{"formula": "Na3CrO4", "sg": "I-42m", "xc": "DFT (PBEsol)", "magnetization M [μB per atom]": 0.12}
{"formula": "CsCrTe2", "sg": "R-3m", "xc": "r2SCAN+rVV10", "magnetization M [μB per atom]": 0.75}
{"formula": "Sc2FeSi2", "sg": "C2/m", "case": "(0 1 0) surface plane, film thickness 5.9 Å", "xc": "DFT (PBEsol)", "magnetization M [μB per atom]": 0.15}
{"formula": "Ce2Pt5RhB2", "sg": "I4/mmm", "xc": "r2SCAN meta-GGA", "magnetization M [μB per atom]": 0.12}
{"formula": "Mo2NbVSe8", "sg": "Pmm2", "xc": "rev-vdW-DF2", "magnetization M [μB per atom]": 0.00}
{"formula": "MgNbCo2", "sg": "Fm-3m", "xc": "DFT-LDA", "magnetization M [μB per atom]": 0.18}
{"formula": "Cr4Ru8BeSn3", "sg": "Pm-3m", "xc": "DFT-LDA", "remark": "not the ground state", "magnetization M [μB per atom]": 0.39}
{"formula": "Pt2Ni3", "sg": "I4/mmm", "case": "(1 1 0) surface plane, film thickness 7.6 Å", "xc": "r2SCAN+rVV10", "remark": "doubtful", "magnetization M [μB per atom]": 0.62}
{"formula": "TiRh2", "case": "film with its surfaces parallel to the (010) planes, around 12 angstroms thick, outermost titanium swapped out for manganese", "xc": "DFT (PBEsol)", "magnetization M [μB per atom]": 0.57}
{"formula": "V2CoNiSi2", "sg": "R-3m", "case": "(11-20) surface plane, film thickness 7.6 Å", "xc": "DFT (PBEsol)", "magnetization M [μB per atom]": 0.37}
{"formula": "Pt4NiGa", "sg": "Cmmm", "case": "(0 1 0) surface plane, film thickness 11.1 Å", "xc": "v2-sregTM", "magnetization M [μB per atom]": 0.24}
{"formula": "LiTl2TiCl6", "case": "(10-10) film, about 12 Å thick (on the ordered crystal's own axes), with Br for the outermost Cl", "xc": "DFT (PBEsol)", "magnetization M [μB per atom]": 0.10}
{"formula": "PrFeSi", "sg": "P4/nmm", "case": "(100) surface, 4.0 Å film", "xc": "PBEsol+SOC", "remark": "doubtful", "magnetization M [μB per atom]": 0.35}
{"formula": "MnNi2Zn", "sg": "I4/mmm", "case": "(1 0 0) surface plane, film thickness 7.5 Å", "xc": "r2SCAN meta-GGA", "magnetization M [μB per atom]": 1.15}
{"formula": "EuRh2Ge2", "sg": "I4/mmm", "case": "(1 0 0) surface plane, film thickness 8.2 Å", "xc": "HSEsol", "magnetization M [μB per atom]": 1.41}
{"formula": "Co4NiCu", "sg": "P3m1", "case": "(11-20) surface plane, film thickness 6.1 Å", "xc": "DFT (PBEsol)", "magnetization M [μB per atom]": 1.27}
{"formula": "wolframite-type FeVO4", "sg": "P2/c", "case": "(001) surface, 4.8 Å film", "xc": "HISS", "remark": "not the ground state", "magnetization M [μB per atom]": 0.83}
{"formula": "Ir2Co", "sg": "C2/m", "case": "(001) surface, 12.0 Å film", "xc": "HSE06 hybrid DFT", "remark": "doubtful: the cells may be in different spin or electronic states, so their differences needn't come from the stated change", "magnetization M [μB per atom]": 0.80}
{"formula": "PdNi2", "sg": "P-3m1", "case": "(10-10) surface, 9.0 Å film", "xc": "DFT-LDA", "magnetization M [μB per atom]": 0.56}
{"formula": "HCoOCl", "sg": "P63mc", "xc": "HSE06 hybrid DFT", "magnetization M [μB per atom]": 0.75}
{"formula": "Cs2IrOCl5", "sg": "Cmcm", "case": "(001) surface, 4.3 Å film", "xc": "r2SCAN meta-GGA", "magnetization M [μB per atom]": 0.22}
{"formula": "FeCo2B", "case": "film with its surfaces parallel to the (010) planes, around 10 angstroms thick, outermost cobalt swapped out for manganese", "xc": "DFT (PBEsol)", "magnetization M [μB per atom]": 1.49}
{"formula": "Fe2Ni5", "sg": "C2/c", "case": "(0 0 1) surface plane, film thickness 12.7 Å", "xc": "r2SCAN meta-GGA", "magnetization M [μB per atom]": 1.40}
{"formula": "SrMnIrP2", "sg": "I-4m2", "case": "(1 0 0) surface plane, film thickness 7.9 Å", "xc": "vdW-DF-C09", "magnetization M [μB per atom]": 0.44}
{"formula": "CoV", "sg": "Pm-3m", "xc": "optB86b-vdW+SOC", "magnetization M [μB per atom]": 0.93}
{"formula": "Ti2V2GaS8", "sg": "Imm2", "xc": "HISS", "magnetization M [μB per atom]": 0.38}
{"formula": "FeCo3", "sg": "I4/mmm", "case": "(1 0 0) surface plane, film thickness 5.2 Å", "xc": "r2SCAN meta-GGA", "magnetization M [μB per atom]": 2.17}
{"formula": "Li2MnTeO6", "sg": "C2", "xc": "r2SCAN meta-GGA", "magnetization M [μB per atom]": 0.30}
{"formula": "CoCu8", "sg": "I4/mmm", "xc": "HSE12s", "magnetization M [μB per atom]": 0.22}
{"formula": "Cs2RbCrF6", "sg": "Fm-3m", "xc": "r2SCAN meta-GGA", "magnetization M [μB per atom]": 0.30}
{"formula": "Fe3Pd3PtNi2", "sg": "Cm", "xc": "optB88-vdW", "magnetization M [μB per atom]": 1.28}
{"formula": "Pt2NiCu5", "sg": "R3m", "case": "(11-20) surface plane, film thickness 3.9 Å", "xc": "r2SCAN meta-GGA", "magnetization M [μB per atom]": 0.22}